Simulation summary

Within r²SCAN+rVV10, I(Se) in tetragonal ZnMgSe2 (P-4m2) (chemically ordered alloy) is found to have a Bader charge of the I atom (defect charge +1) of -0.68 e.